Computed values

SnSiO4 [P2], +3% uniaxial strain along [100] by rigid-ion Morse (force field) => strain energy per atom 2.487 meV/atom, σ (uniaxial, tension positive) 1.863 GPa
Al4PAs3 [Amm2], applied [001]–[010] shear of +5.4% by GGA-PBE => strain energy per atom 11.07 meV/atom, shear stress 2.879 GPa